Calculated properties

| compound | case | theory | remark | result |
|---|---|---|---|---|
| Al(CH3)3 on the (0001) surface of ruthenium | - | RPBE//rev-vdW-DF2 | the same calculation in rev-vdW-DF2 missed its lab check; some starts fell apart, so it may be short-lived | adsorption energy (negative if bound) -0.36 eV; formation energy (against Al(s), CH4(g) and H2(g)) 1.75 eV |
| NEt3 adsorbed on bare Cu(111) | molecular adsorption, coverage 1.14 nm⁻² | r2SCAN+rVV10 | this method missed its lab check | adsorption energy (negative if bound) -1.00 eV |
| Sn(NEtMe)4 adsorbed on α-cristobalite SiO2(101) with 4.9 single silanols per nm² | molecular adsorption, coverage 0.61 nm⁻² | RPBE-D3//r2SCAN+rVV10 | the same calculation in r2SCAN+rVV10 missed its lab check | adsorption energy (negative if bound) -1.41 eV |
| SiH3(NiPr2) adsorbate on the clean (110) surface of tantalum | molecular adsorption, coverage 0.81 nm⁻² | r2SCAN+rVV10 | this method missed its lab check; at best metastable, as a reacted form is lower in r2SCAN+rVV10 | adsorption energy (negative if bound) -2.97 eV |
| SiBr2 on the Si-terminated (110) surface of Mo3Si | - | optB88-vdW//rev-vdW-DF2 | the same calculation in rev-vdW-DF2 missed its lab check; some starts fell apart, so it may be short-lived | adsorption energy (negative if bound) -2.47 eV; formation energy (against HBr(g), SiH4(g) and H2(g)) -2.74 eV |
| SiH2(NMe2)2 adsorbed on Si(100)-(2×1), with one OH and one H on each dimer, and every OH on the same side of the row | molecular adsorption, coverage 0.85 nm⁻² | rev-vdW-DF2//r2SCAN+rVV10 | not checked against measurements | adsorption energy (negative if bound) -0.84 eV |
| MoO2Cl2 over fluorinated rutile TiO2(110) bearing F at 5.2 nm⁻² in terminal and 5.2 nm⁻² in bridging sites | molecular adsorption, coverage 0.87 nm⁻² | HSE06-D3//r2SCAN+rVV10 | not checked against measurements; depends on the slab's thickness; the surface is metastable, as it has a lower form | adsorption energy (negative if bound) -0.60 eV |
| Br2 on H-terminated Si0.5Ge0.5(100)-(2×1), with one H per dimer atom | molecular adsorption, coverage 0.82 nm⁻² | r2SCAN+rVV10 | not checked against measurements; one random arrangement of the alloy; at best metastable, as a reacted form is lower in r2SCAN+rVV10 | adsorption energy (negative if bound) -0.42 eV |